rhombohedral BaIrNiCu in R3m, (11-20) slab, slab thickness = 6.3 Å / rMS-RPBEl (remark: doubtful: it includes the strain energy of another functional's geometry) / surface energy: 1.33 J/m2